Calculated properties

formula; system; method; remark; ZPE correction to the forward barrier (H) [eV]; zero-point energy correction to the forward activation energy, with deuterium [eV]; ZPE correction to the reverse activation energy (H) [eV]; ZPE(transition state) − ZPE(final state) for deuterium [eV]; ZPE(final state) − ZPE(initial state), H isotope [eV]; zero-point energy correction to the reaction energy, with deuterium [eV]
a Ge dangling bond (backed by three Si) near the interface of SiO2 on relaxed Si0.75Ge0.25(001); 0.5 Å into the Si0.75Ge0.25 from interface 2, total charge 0, reaction: Ge• + NH3 → Ge-NH2 + H; r2SCAN; "one path at one site in one model; the bonds that change differ from those named; the released atom ends up bonded, not free; the products have a lower arrangement; only H's modes are counted; not checked against measurements"; -0.237; -0.168; -0.070; -0.050; -0.167; -0.118